Computed values

- tetragonal Cu2InGaSe4 (I-4), +1% strain applied along the [110] axis: r²SCAN energy relative to the unstrained cell 0.538 meV/atom, uniaxial stress, positive in tension 0.739 GPa
- tetragonal AlB2N2P (I-4m2), -3% strain applied along the [110] axis: r²SCAN energy relative to the unstrained cell 8.394 meV/atom, uniaxial stress, positive in tension -9.409 GPa